Computed values

| Compound | System | Method | Remark | Isotropic ⁷³Ge hyperfine coupling a [MHz] | Axial ⁷³Ge hyperfine coupling b (A∥ = a + 2b) [MHz] |
|---|---|---|---|---|---|
| zinc-blende SiGe | vacancy–H complex (V<sub>Si</sub>–H<sub>i</sub>), an ordered alloy, charge 0, spin 1/2, about Cs symmetry, nucleus: Ge with 3 Si at 2.39 to 2.40 Å, with the most spin | HSE06 | the isotropic part lacks core polarization | -155 | -21.9 |
| germanium | vacancy–vacancy complex (VGe–VGe), at the measured lattice, charge -1, spin 1/2, about Cs symmetry, nucleus: Ge with 4 Ge at 2.45 to 2.50 Å, 2.5 Å from the atom with the most spin, mean of 2 alike, the lower in isotropic coupling's size of 2 such | HSE06 | this charge is never the stable one; may be spin-contaminated; the isotropic part lacks core polarization | -11.0 | -2.43 |